Computed values

We ran HSE06 hybrid DFT on a Re-for-Sc substitution in bixbyite Sc₂O₃ (8a site, CN = 6 (O), d_avg = 2.12 Å) and found that its closest rhenium–oxygen distance, charge state +1 is 2.04 Å, its Re dopant offset from the lattice site at q = +1 is 0.00 Å, its closest rhenium–oxygen distance, charge state 0 is 2.11 Å, its Re dopant offset from the lattice site at q = 0 is 0.00 Å, its closest rhenium–oxygen distance, charge state -1 is 2.16 Å and its Re dopant offset from the lattice site at q = -1 is 0.07 Å.